Co-Sn-Pb compound Co<sub>2</sub>Sn<sub>3</sub>Pb [#42] | r2SCAN meta-GGA | wavenumber of the lowest-lying optical phonon at the Brillouin zone centre (negative if imaginary) 87.75 cm^-1